Simulation summary

| crystal | symmetry | method | calculated energy band gap [eV] |
|---|---|---|---|
| Mg29Ga2Te32 | P-42m, tetragonal | DFT-HSE06 | 1.9 |
| Li2Mo2O7 (lithium dimolybdate) | Cmc21, orthorhombic | DFT-HSE06 | 2.8 |
| CsGdZnSe3 | Cmcm | DFT-HSE06 | 3.0 |
| Tl2Bi2SnO6 | P-3, trigonal | DFT-HSE06 | 2.3 |
| LuHfN2 | I41/amd, tetragonal | DFT-r2SCAN | 0.0 |
| Al8CO4N4 | P1, triclinic | DFT-HSE06 | 4.7 |
| ordered CuIn0.5Al0.5Te2 | I-4, tetragonal | DFT-HSE06 | 1.6 |
| LiAlZr6I12 | R-3, rhombohedral | DFT-HSE06 | 0.5 |
| SrPd(SO3)2 | P-1, triclinic | DFT-HSE06 | 3.6 |
| BaIn2SiTeS5 | P31, trigonal | HSE06+D3 | 2.6 |
| Mg11RuW12O48 | P2 | r2SCANh | 1.8 |
| TlYTeSe | P63mc, hexagonal | r2SCAN+rVV10 | 1.2 |
| Mg6NbSb2N9 | C2/m, monoclinic | DFT-HSE06 | 2.8 |
| Sr2GaV2O9 | P21/m, monoclinic | r2SCAN+U | 1.1 |
| Y3Ni2CuSi5S | Pmmn, orthorhombic | DFT-r2SCAN | 0.0 |
| Bi6WO12 | R-3 | DFT-HSE06 | 3.3 |